Calculated properties

Calculations on a (010)-oriented surface of C5H10N7NaO2 [P-1] (top layer H, then O, from the bulk band edges) with r2SCAN+rVV10 yield an E_vac − E_VBM of 7.03 eV.

Calculations on a (110)-oriented surface of ordered Mg0.75Hg0.25S [Pmn2_1] (top layer HgS, then MgS, from the bulk band edges) with HSE06 yield an E_vac − E_VBM of 6.99 eV.